Calculated properties

| compound | space group | case | method | volume [Å³ per atom] |
|---|---|---|---|---|
| Cu₂Lu₂S₃Se₃Sr₂ | No. 8 | - | PET-OMAD-S (machine-learned potential) | 21.7 |
| Y₄ZnAl₃ intermetallic | No. 123 | - | DFT (PBEsol) | 22.5 |
| silver zinc vanadium oxide (AgZnVO₄) | No. 82 | -0.8% biaxial strain in the (100) plane | DFT (PBEsol) | 14.9 |
| magnesium silver chloride (MgAgCl₃) | No. 162 | +1.2% biaxial strain in the (11-20) plane | PET-MAD-S 1.6 (machine-learned potential) | 24.1 |